compound, system, theory, remark, "segregation energy at the most stable site, relative to a substitutional site in bulk CoSi2 (negative = favorable segregation) [eV]"
Ta on the Co site at the Σ11 (113)[1-10] symmetric tilt grain boundary in fluorite CoSi2, solute concentration at the boundary of 1 atom/0.94 nm², DFT-r2SCAN, not checked against measurements, -1.76
Co replacing Si at the coincidence-lattice interface between Si-terminated CoSi2(111) and Ta-terminated TaN(0001) in the WC structure, "single antisite per 0.86 nm², domain-matched 7:12 in surface cells, rotated 10.9°, residual strain of -2.2% and -2.2% in the TaN", DFT-r2SCAN, "not checked against measurements; an idealized interface, with no sites tried inside the TaN; the antisite atom relaxes over 1 Å off that site", -0.34